Calculated properties

ωB97M-V//ωB97X-D3(BJ) run on gas-phase fragmentation of precursor ion SeBr(NH2)⁺ to product ion SeBr⁺ and neutral NH2 (remark: not checked against measurements) finished: dissociation energy D_0 = 3.06 eV
ωB97M-V//ωB97X-D3(BJ) run on the gas-phase dissociation ZnF(NH2)⁺ → ZnF⁺ + NH2 (remark: not checked against measurements) finished: dissociation energy D_0 = 3.30 eV
ωB97M-V//ωB97X-D3(BJ) run on Fe(CO)(NO)2⁻(g) → Fe(CO)(NO)⁻(g) + NO(g) (remark: not checked against measurements; spin-contaminated) finished: dissociation energy D_0 = 2.04 eV
ωB97M-V//ωB97X-D3(BJ) run on the gas-phase dissociation PtF2⁻ → PtF⁻ + F (remark: not checked against measurements) finished: dissociation energy D_0 = 5.48 eV
ωB97M-V//ωB97X-D3(BJ) run on gas-phase dissociation tBuSH⁻ (in loosely held pieces) → (CH3)2CSH⁻ + CH3, parent molecule: tert-butanethiol (remark: not checked against measurements; the ion is at best metastable) finished: dissociation energy D_0 = 2.44 eV
ωB97M-V//ωB97X-D3(BJ) run on gas-phase dissociation Mo(NtBu)2H2⁻ → Mo(NtBu)H2 + NtBu⁻ (remark: not checked against measurements; the double hybrid and the other functionals disagree) finished: dissociation energy D_0 = 6.01 eV
ωB97M-V//ωB97X-D3(BJ) run on the gas-phase dissociation OCH2CF3⁺ (rearranged) → CF3CH2⁺ (rearranged) + O, parent molecule: 2,2,2-trifluoroethoxyl radical (remark: not checked against measurements) finished: dissociation energy D_0 = 5.03 eV
ωB97M-V//ωB97X-D3(BJ) run on breakup of the free AsH2(OH)⁻ ion into separated AsH2 and OH⁻ fragments (remark: not checked against measurements; more diffuse functions might bind the anion more; the ion is at best metastable) finished: dissociation energy D_0 = 1.09 eV
ωB97M-V//ωB97X-D3(BJ) run on bond cleavage in gaseous CI3⁻ yielding CI2⁻ and a neutral I atom (remark: not checked against measurements) finished: dissociation energy D_0 = 2.04 eV
ωB97M-V//ωB97X-D3(BJ) run on gas-phase dissociation GaMe2(CH2tBu)⁻ → GaMe(CH2tBu) + CH3⁻ (remark: not checked against measurements; the ion is at best metastable) finished: dissociation energy D_0 = 3.06 eV
ωB97M-V//ωB97X-D3(BJ) run on the gas-phase dissociation SnF2Cl2⁻ → SnF2Cl + Cl⁻ (remark: not checked against measurements) finished: dissociation energy D_0 = 2.52 eV
ωB97M-V//ωB97X-D3(BJ) run on the gas-phase dissociation GaF2Cl⁻ → GaF2⁻ + Cl (remark: not checked against measurements) finished: dissociation energy D_0 = 3.03 eV
ωB97M-V//ωB97X-D3(BJ) run on gas-phase dissociation InMe2(NEt2)⁺ → InMe2⁺ + NEt2 (remark: not checked against measurements) finished: dissociation energy D_0 = 1.74 eV
ωB97M-V//ωB97X-D3(BJ) run on gas-phase dissociation Se(SMe)2⁻ → Se(SMe)⁻ + SMe (remark: not checked against measurements) finished: dissociation energy D_0 = 1.00 eV
ωB97M-V//ωB97X-D3(BJ) run on the gas-phase dissociation Ga(O2CH)⁻ (rearranged) → Ga⁻ + O2CH (remark: not checked against measurements; an atom's spin-orbit lowering may be too small) finished: dissociation energy D_0 = 4.69 eV
ωB97M-V//ωB97X-D3(BJ) run on the gas-phase dissociation CH2FO⁻ → CH2F + O⁻, parent molecule: fluoromethoxy radical (remark: not checked against measurements) finished: dissociation energy D_0 = 5.41 eV